DFT results

| compound | space group | system | theory | lattice parameter a [angstrom] | lattice parameter b [angstrom] | unit-cell edge length c [angstrom] | D_calc [g/cm³] | average nearest-neighbor distance [angstrom] | shortest C–neighbor distance in the first coordination shell [angstrom] |
|---|---|---|---|---|---|---|---|---|---|
| Sn3SiC | Ima2 | at 4 GPa | r2SCAN meta-GGA | 2.908 | 5.610 | 24.10 | 6.693 | 2.303 | 1.657 |